Calculated properties

Q: What does r²SCAN give for Tl3SrZn2F9 in No. 164?
A: The electric field gradient Vzz at Sr is -6.82 ×10²¹ V/m², the asymmetry parameter η of the Sr EFG tensor is 0.00, the absolute value of eQV_zz/h at the strontium nucleus is 50.3 MHz, the highest-frequency Sr NQR line is 8.38 MHz, the electric field gradient Vzz at Zn is 0.89 ×10²¹ V/m² and the asymmetry parameter η of the Zn EFG tensor is 0.00.

Task: estimate the r²SCAN result for ordered Cs0.5K0.5BF4 in No. 166.
Answer: electric field gradient Vzz at Cs 2.40 ×10²¹ V/m², asymmetry parameter η of the Cs EFG tensor 0.00, absolute value of eQV_zz/h at the cesium nucleus 0.199 MHz, highest-frequency Cs NQR line 0.043 MHz, electric field gradient Vzz at K -1.60 ×10²¹ V/m² and asymmetry parameter η of the K EFG tensor 0.00

Q: What does r²SCAN+rVV10 give for Rb2AuCdO in No. 11?
A: The electric field gradient Vzz at Cd is -21.9 ×10²¹ V/m², the asymmetry parameter η of the Cd EFG tensor is 0.64, the electric field gradient Vzz at O is 5.66 ×10²¹ V/m², the asymmetry parameter η of the O EFG tensor is 0.40, the absolute value of eQV_zz/h at the oxygen nucleus is 3.50 MHz and the highest-frequency O NQR line is 1.02 MHz.

Task: estimate the r²SCAN+rVV10 result for C6H18HgMnN4Sb2Se5 in No. 2.
Answer: electric field gradient Vzz at Mn -1.97 ×10²¹ V/m², asymmetry parameter η of the Mn EFG tensor 0.74, absolute value of eQV_zz/h at the manganese nucleus 15.7 MHz and highest-frequency Mn NQR line 4.34 MHz

Task: estimate the r²SCAN+U result for BaHo2NiO5 in No. 71.
Answer: electric field gradient Vzz at Ba -11.2 ×10²¹ V/m², asymmetry parameter η of the Ba EFG tensor 0.72, absolute value of eQV_zz/h at the barium nucleus 64.1 MHz, highest-frequency Ba NQR line 34.7 MHz, electric field gradient Vzz at Ni -13.4 ×10²¹ V/m² and asymmetry parameter η of the Ni EFG tensor 0.04

Task: estimate the r²SCAN result for Mg8RhPd2 in No. 12.
Answer: electric field gradient Vzz at Rh -2.16 ×10²¹ V/m², asymmetry parameter η of the Rh EFG tensor 0.40, electric field gradient Vzz at Pd 2.28 ×10²¹ V/m², asymmetry parameter η of the Pd EFG tensor 0.39, absolute value of eQV_zz/h at the palladium nucleus 36.4 MHz and highest-frequency Pd NQR line 10.6 MHz

Task: estimate the r²SCAN result for MnRhPdIn in No. 119.
Answer: electric field gradient Vzz at Mn -1.13 ×10²¹ V/m², asymmetry parameter η of the Mn EFG tensor 0.00, absolute value of eQV_zz/h at the manganese nucleus 9.03 MHz, highest-frequency Mn NQR line 2.71 MHz, electric field gradient Vzz at Rh 3.68 ×10²¹ V/m² and asymmetry parameter η of the Rh EFG tensor 0.00

Task: estimate the r²SCAN result for KTl3F6 in No. 14.
Answer: electric field gradient Vzz at K -1.80 ×10²¹ V/m², asymmetry parameter η of the K EFG tensor 0.25, absolute value of eQV_zz/h at the potassium nucleus 2.62 MHz and highest-frequency K NQR line 1.32 MHz